Calculated properties

* LaScNi2 (Amm2): r2SCAN N(E) within ~0.2 eV of EF 0.692 states/eV per atom, average electron speed at the Fermi level 3.500 10⁵ m/s, ħω_p (directional average) 3.683 eV, direction-averaged ρλ 14.98 10⁻¹⁶ Ω m²
* TiTa2Si2 (P4/mbm): SOGGA11 V/N 16 Å³ per atom
* MgZn6Se6Te (R3m): PET-OMat-S+D3(BJ) (machine-learned potential) bulk modulus K 57 GPa
* Pt2PdSi (Fmmm): HSE06 N(E) within ~0.4 eV of EF 0.222 states/eV per atom
* ZrMo2N (P4/nmm): PET-MAD-S 1.6 (machine-learned potential) (remark: without LO-TO splitting) ω_max(Γ) 562 cm-1
* Co4Ga3Ge (P4/mmm): r2SCAN+rVV10 formation energy per atom -0.2 eV atom⁻¹
* CdHg2Zn2Te5 (R3m): HSE06 calculated minimum direct band gap 0.878 eV
* Rb2CdF2I2 (I4/mmm), -1% biaxial strain in the (001) plane: rev-vdW-DF2 strain energy 1.167 meV atom⁻¹, mean in-plane normal stress in the tension-positive convention -0.683 GPa
* rutile SnO2 (P42/mnm), +3.6% biaxial strain in the (110) plane, other dimensions held: HSE06 calculated minimum direct band gap 1.907 eV [experiment: unstrained SnO2 (rutile, P42/mnm): band gap 3.5 eV]
* SnGeSi (C2/m), -0.8% biaxial strain in the (100) plane: r2SCAN maximum first-shell Sn–neighbour separation r_max 2.812 angstrom, out-of-plane strain normal to (100) 0.401 %
* AsSe5F (P1): r2SCAN+D3(BJ) formation energy per atom -0.4 eV atom⁻¹
* GeSi2 (P-3m1): PBEsol V/N 21 Å³ per atom
* KH4WNS4 (I-4): rVV10 V/N 20 Å³ per atom
* BaGa2Se2Te2 (Cccm): r2SCAN+D3(BJ)-ATM average high-frequency dielectric constant 6.270, mean long-wavelength refractive index 2.504
* ZnTiN2 (zinc titanium nitride) (I-42d): SG4 mh* (harmonic average over directions) 0.938 m₀
* VSe (vanadium monoselenide) (P63/mmc), -1.6% biaxial strain in the (0001) plane: HSE06 (remark: not the ground state; without LO-TO splitting) ω_max(Γ) 264 cm-1
* PdTe5 (P2/m), +3.6% shear strain between [100] and [010]: PBEsol (remark: without LO-TO splitting) ω_max(Γ) 178 cm-1
* NaTlTeSe4 (Cm): r2SCAN (remark: doubtful) mh* (harmonic average over directions) 0.652 m₀
* CdB2PbO6 (R-3): LDA+U average high-frequency dielectric constant 4.610, mean long-wavelength refractive index 2.147, birefringence (ne − no) -0.269
* LiYPdGe (F-43m): LDA V/N 16 Å³ per atom
* V4SiGe3 (R3): PET-OMAD-S (machine-learned potential) transverse wave speed cT in a polycrystalline solid 3.483 km s⁻¹, ΘD (elastic) 483.6 K
* Au6LiAg (Cmmm): optB88-vdW (remark: doubtful: it includes the strain energy of another functional's geometry) ΔE_mix vs. I4/mmm Au3Ag and I4/mmm Au3Li 5.773 meV atom⁻¹
* TiNbMoSi (P4mm), on the lattice of TiNbMoGa: r2SCAN N(E) within ~0.2 eV of EF 0.691 states/eV per atom, average electron speed at the Fermi level 3.323 10⁵ m/s, ħω_p (directional average) 3.941 eV, intraband plasma frequency ωp (E ∥ ab) 4.112 eV, Drude plasma frequency for light polarized along c 3.575 eV, direction-averaged ρλ 12.08 10⁻¹⁶ Ω m²
* SnCl3Br (Pmn21), at 3 GPa: revM11 calculated minimum direct band gap 9.300 eV